DFT-r2SCAN gives KNbO<sub>2</sub>(0001) surface in P6<sub>3</sub>/mmc, No. 194 an ionization potential of 2.70 eV.

DFT-r2SCAN gives Ni<sub>3</sub>Cu<sub>2</sub>Al<sub>4</sub>Ge<sub>2</sub>(0001) surface in P-3m1, No. 164 (no spin) a work function of 5.15 eV.

the study of a defect (r2SCAN, against HSE06's band edges) gives a Na<sub>Ca</sub> center in Ba<sub>4</sub>Sr<sub>4</sub>Ca<sub>4</sub>H<sub>5</sub>F<sub>19</sub> in P-42m, No. 111 a dopant's formation energy in mid-gap of 1.43 eV.

r2SCAN+rVV10 gives Sr<sub>24</sub>WSi<sub>7</sub>O<sub>8</sub> in Pm, No. 6 a net magnetic moment of 0.00 μB per atom.